Computed values

Q: What does r2SCAN+rVV10 give for the reaction Ru(EtCp)2 → C14H17Ru* + H* (by C-H scission; Ru(EtCp)2 = bis(ethylcyclopentadienyl)ruthenium) at a full inhibitor layer of trichloro(propyl)silane (bound by Si(nPr)Cl3 → SiC3H7Cl2* + Cl*; 2.0 per nm²), less one molecule per cell, on bare Cu(111) slab (supercell area of 1.48 nm²) (remark: an unconfirmed saddle; the inhibitors move aside, over an unknown barrier)?
A: The Bader charge of the reacting Cu atom at the transition state is 0.20 e, the Bader charge of the reacting C atom at the transition state is -0.32 e and the Bader charge of the reacting H atom at the transition state is -0.10 e.